Calculated properties

| Compound | Symmetry | Functional | Hydrogenic donor binding energy [meV] | Effective Bohr radius of a hydrogenic donor [Å] | Static relative permittivity εr screening a point charge |
|---|---|---|---|---|---|
| orthorhombic Ga3In8N11 | Cmc2_1 | r²SCAN | 5.8 | 97.4 | 12.8 |
| BaTb2S4 | Pnma | r²SCAN | 45.81 | 10.5 | 14.9 |